r2SCAN shifted to the HSE06 gap gives Ni₃NbMg₂Sb₃ (space group Cc) a refractive index at long wavelengths of 4.51, an electronic permittivity of 20.4, a refractive index at 589 nm of 4.40, a birefringence at long wavelengths of 0.028, a birefringence at 589 nm of 0.552 and an onset of direct absorption at 1 per μm of 1.11 eV.
r2SCAN+rVV10 shifted to the HSE06 gap predicts that CaSc2Se4 (space group Fd-3m) has a refractive index at long wavelengths of 2.45, an electronic permittivity of 5.98, a refractive index at 589 nm of 2.65, an onset of direct absorption at 1 per μm of 2.77 eV, a calculated onset above band gap of 0.16 eV and an onset of direct absorption at 10 per μm of 3.19 eV.